First-principles data

Q: What does LDA give for bismuth selenoiodide (No. 62) (remark: doubtful)?
A: The hole mass (harmonic mean over directions) is 0.533 m_e.

Task: estimate the PBE result for ScInGe2O7 (C2).
Answer: hole mass (harmonic mean over directions) 1.527 m_e, shear modulus (Hill average) 49.68 GPa, Young's modulus (Hill average) 132.7 GPa and highest zone-centre vibration of the computed cell 928.4 cm⁻¹

Task: estimate the PBEsol result for the magnesium cadmium zinc oxide MgCdZnO3 (No. 12) (remark: doubtful).
Answer: hole mass (harmonic mean over directions) 1.469 m_e

Task: estimate the PW91 result for the scandium palladium platinum antimonide Sc2PdPtSb2 (No. 115) (remark: doubtful: the gap is so narrow that the bands may be inverted).
Answer: hole mass (harmonic mean over directions) 0.256 m_e

Q: What does rev-vdW-DF2 give for a sheet of TlInAl2Br8 (P-1) (2 layers)?
A: The hole mass (harmonic mean over directions) is 0.862 m_e.

Task: estimate the PBEsol result for LaGe2TaO8 (I-4m2) (remark: doubtful).
Answer: hole mass (harmonic mean over directions) 0.843 m_e

Task: estimate the PBEsol result for ordered Cd0.4Zn0.6S0.8Se0.2 (No. 160).
Answer: hole mass (harmonic mean over directions) 0.299 m_e

Q: What does PBEsol give for BaO6PbSrZr (No. 216) (remark: doubtful)?
A: The hole mass (harmonic mean over directions) is 1.226 m_e.

Q: What does PBEsol give for Ge2O6Sn (No. 5) (remark: doubtful)?
A: The hole mass (harmonic mean over directions) is 5.197 m_e.

Q: What does WC give for ordered RbO3I0.5Br0.5 (No. 160)?
A: The hole mass (harmonic mean over directions) is 0.929 m_e, the highest zone-centre vibration of the computed cell is 728.0 cm⁻¹ and the energy of mixing from RbO3Br and RbO3I in the R3m structure is 16.26 meV/atom.

Task: estimate the LDA result for a freestanding sheet of ordered As2Se1.5S1.5.
Answer: hole mass (harmonic mean over directions) 0.545 m_e

Q: What does r2SCAN+rVV10 give for GeSSb2Te3 (No. 160)?
A: The hole mass (harmonic mean over directions) is 0.110 m_e.

Task: estimate the r²SCAN result for YInScAlN4 (Cm) (remark: doubtful).
Answer: hole mass (harmonic mean over directions) 2.085 m_e

Task: estimate the PBEsol result for a freestanding sheet of ordered Hf0.75Zr0.25Se2.
Answer: hole mass (harmonic mean over directions) 0.171 m_e

Task: estimate the GLLB-SC result for AsS2SeTl3 (No. 8).
Answer: hole mass (harmonic mean over directions) 0.744 m_e

Q: What does LDA give for ordered In0.25Ga0.75Se (No. 8)?
A: The hole mass (harmonic mean over directions) is 0.117 m_e.